Calculated properties

r²SCAN gives K2BaCu(NO2)6 (potassium barium hexanitrocuprate(II)) in Fmmm, #69 a mass per unit volume of 2.91 g/cm3. Experimentally, it has a density of 2.871 g/cm³ (orthorhombic, single crystal, measured density). r²SCAN gives La2Pd6Ga in P-3m1, #164 a ⟨ε2^inter⟩ (800–2500 nm) of 22. HSE06 predicts that Sc2Se in Pnma, #62 has a calculated energy band gap of 0.00 eV. r²SCAN gives the 151Eu Mössbauer effect in Eu2ZnP2 in Cmc2_1, #36 a mean isomer shift δ with respect to EuF3 of -9.3 mm/s. r²SCAN+rVV10 predicts that CsInThCl6 in P-31c, #163 has a density of states effective mass for electrons of 22 m0, a Nc at 300 K of 2.6e+21 cm^-3, a gap to the next-higher conduction band of 0.00 eV, a hole effective mass of 18 m0, a density of states effective mass of holes of 20 m0 and a NV (300 K) of 2.3e+21 cm^-3. r²SCAN gives Ba3Rh7Zn2 in R-3m a density of states at the Fermi energy of 0.81 per eV per atom. r²SCAN predicts that Y2NiAg in P2_1/m, #11 has an intraband plasma frequency of 3.64 eV, a vF,rms of 4.28 ×10⁵ m/s, a resistivity–mean free path product (ρλ) of 16.9 ×10⁻¹⁶ Ω m², a minimum plasma frequency of 2.87 eV, a largest intraband plasma frequency of 4.18 eV and a figure of merit ρλ along the optimal transport axis of 13.1 ×10⁻¹⁶ Ω m². r²SCAN+rVV10 shifted to the HSE06 gap gives LiSn2BrCl4 in C2/m, #12 a long-wavelength index of refraction of 2.27, an electronic dielectric constant of 5.16, an index of refraction at 589 nm of 2.40, a long-wavelength birefringence of 0.229, a birefringence at a wavelength of 589 nm of 0.292 and a reciprocal dispersive power of 13. r²SCAN predicts that NbW3Mo8 in Cmmm, #65 has an intraband plasma frequency of 7.32 eV, a vF,rms of 8.28 ×10⁵ m/s, a resistivity–mean free path product (ρλ) of 7.95 ×10⁻¹⁶ Ω m², a minimum plasma frequency of 7.12 eV, a largest intraband plasma frequency of 7.55 eV and a figure of merit ρλ along the optimal transport axis of 7.27 ×10⁻¹⁶ Ω m². r²SCAN+rVV10 gives Cs2KGaI4 in P2/m, #10 an energy above the hull (EAH) of 99 meV per atom, a cohesive energy Ec of 2.76 eV atom⁻¹, a mass per unit volume of 3.90 g/cm3 and a DFT+SOC formation energy of -1.333 eV atom⁻¹. r²SCAN predicts that La2Au4Ga3Ge in P-4m2 has a density of states at the Fermi energy including spin-orbit interaction of 0.44 per eV per atom. r²SCAN gives Mg5Pd2Ag in Pbam, #55 an E_form of -0.41 eV atom⁻¹. r²SCAN predicts that MnCoRuGe in F-43m has a real part of the dielectric function at 633 nm of 17 and an imaginary part of the dielectric constant at a wavelength of 633 nm of 23. r²SCAN shifted to the HSE06 gap predicts that UFe4P12 in Im-3, #204 has an absorption coefficient at 589 nm from direct transitions of 11 per μm and a η_max of an ideal 0.5 μm thick solar cell (direct transitions only) of 22.6 %. r²SCAN gives YCu4Au in F-43m a real part of the dielectric function at 633 nm of 6.9 and an imaginary part of the dielectric constant at a wavelength of 633 nm of 13. r²SCAN predicts that Na4CuTeO6 in C2/c, #15 has a saturation magnetic polarisation Js of 0.082 T. r²SCAN gives Sc4SiN2S in P-6m2, #187 a ⟨ε2^inter⟩ (800–2500 nm) of 21. r²SCAN+rVV10 gives PrYCl3 in C2/m, #12 a CBM effective mass of 1.90 m0. r²SCAN predicts that MgScHf2N4 in Imma, #74 has a lightness in the CIE L*a*b* color space of 31, a CIELAB a* of 8, a b* value of -27 and a CIELAB chroma of 28. r²SCAN+rVV10 shifted to the HSE06 gap predicts that C28H36N2O4S2 in P-1 has a principal refractive index at 589 nm (49° from a) of 1.60, a principal refractive index at 589 nm (50° from a) of 1.95 and a n(589 nm) at 26° from the b axis of 2.16. r²SCAN+rVV10 gives NaAg2IrCl8 in P2/m a mean atoms-in-molecules (AIM) basin volume for Na of 8.8 Å3, a mean atoms-in-molecules (AIM) basin volume for Ag of 17.8 Å3, a mean atoms-in-molecules (AIM) basin volume for Ir of 14.1 Å3 and a mean atoms-in-molecules (AIM) basin volume for Cl of 27.0 Å3. r²SCAN predicts that NaAgO in I4/mmm, #139 has a bulk modulus B of 51 GPa. r²SCAN predicts that Mn2BiTe in P-6m2 has a calculated energy band gap of 0.00 eV. r²SCAN+U gives CaW2O6 in P1, #1 an elastic shear modulus of 86.8 GPa, a Young modulus of 221 GPa, a negative ratio of transverse to axial strain of 0.27, a mass per unit volume of 7.36 g/cm3, a bulk modulus B of 163 GPa and a Ranganathan–Ostoja-Starzewski anisotropy index of 0.97.